## Sn2PbSi5 (P-42m, no. 111)
DFT-PBEsol results
electronic density of states near the Fermi level (within about 0.2 eV): 0.024 states/eV per atom
modulus of rigidity (Hill average): 38.41 GPa
Young's modulus (Voigt–Reuss–Hill average): 96.04 GPa
C11: 101.0 GPa
C12: 44.85 GPa
C13: 46.08 GPa

## GeC (R3m, no. 160)
DFT-r2SCAN results
theoretical density: 5.902 g cm⁻³
average nearest-neighbor distance ⟨dNN⟩: 1.977 Å
lattice parameter a: 3.227 Å
length of lattice vector c: 55.46 Å
mean bond length between the Ge site and its 4 nearest neighbours: 1.978 Å

## Pd3Se2 (R32, no. 155), pressurized to 2.5 GPa
DFT-PBEsol results
calculated band gap: 0.00 eV

## CaMgSn2O6 (Imm2, no. 44)
TASK results
calculated lowest direct bandgap: 3.647 eV